formula  symmetry  case  method  remark  formation enthalpy [eV]
Zn2In3AlO8  R-3m  neutral Al-on-In antisite, 28-atom cell, from the pure elements  hybrid DFT (HSE06)  doubtful: it includes the strain energy of another functional's geometry  -3.73
AlCoTa4  P4/mcc, no. 124  neutral cobalt antisite on the aluminum site (Co_{Al}), supercell size: 24 atoms, reference: pure elements  DFT (PBEsol)  -  0.02
In2LaPd9  P4/mmm, no. 123  neutral missing palladium atom (v_{Pd}) (site 2 of 4), supercell size: 24 atoms, reference: pure elements  MACE-MPA-0 (machine-learned potential)  -  1.06
FeIrTi2  P4/mmm, no. 123  neutral missing iron atom (v_{Fe}), supercell size: 32 atoms, reference: pure elements  MS0  doubtful: it includes the strain energy of another functional's geometry  1.54
Mg9Sr3Zn2  Immm, no. 71  neutral magnesium antisite on the zinc site (Mg_{Zn}), supercell size: 42 atoms, reference: pure elements  vdW-DF3-opt1  doubtful: it includes the strain energy of another functional's geometry  0.20
In3GaN2As2  Cmm2  neutral As-on-N antisite, 32-atom cell, from the pure elements  hybrid DFT (HSE06)  doubtful: it includes the strain energy of another functional's geometry  -1.43
Al4LaY5  P4/mmm, no. 123  neutral missing aluminum atom (v_{Al}) (site 1 of 2), supercell size: 40 atoms, reference: pure elements  PET-OMat-S (machine-learned potential)  -  1.36
NiY2Zn7  P-4m2, no. 115  neutral interstitial zinc (Zn_{i}), supercell size: 30 atoms, reference: pure elements  r²SCAN+rVV10  -  0.55
Ir4Mg8Sr  I4/mmm, no. 139  neutral missing iridium atom (v_{Ir}), supercell size: 52 atoms, reference: pure elements  hybrid DFT (HSE06)  doubtful: it includes the strain energy of another functional's geometry  1.83
CaO4Tl2  Cmcm, no. 63  neutral missing thallium atom (v_{Tl}), supercell size: 42 atoms, reference: pure elements  MACE-MPA-0 (machine-learned potential)  -  3.89
Au4In  C2/m, no. 12  neutral krypton interstitial (Kr_{i}), 30-atom supercell, In-rich conditions  hybrid DFT (HSE06)  doubtful: it includes the strain energy of another functional's geometry  6.74
U3Au3Sn4  I-43d  neutral Au-on-Sn antisite, 40-atom cell, from the pure elements  DFT (LDA)  not the ground state  0.86
Pd5Al6  C2/m  neutral Pd-on-Al antisite (13-fold site), 33-atom cell, Al-rich  MS0  doubtful: it includes the strain energy of another functional's geometry  2.88
NbO4V  Pmma, no. 51  neutral missing oxygen atom (Va_{O}) (next to 2 Nb and 1 V), supercell size: 24 atoms, reference: pure elements  DFT (PBEsol)  -  5.21
Hf3In3Ti2  P6_3/mcm, no. 193  neutral hafnium antisite on the titanium site (Hf_{Ti}), supercell size: 32 atoms, reference: pure elements  MACE-MPA-0 (machine-learned potential)  -  0.20
GaTi6Zn  P4/mmm, no. 123  neutral missing titanium atom (v_{Ti}) (next to 2 Ga, 8 Ti and 2 Zn), supercell size: 32 atoms, reference: pure elements  DFT (r2SCAN)  -  2.02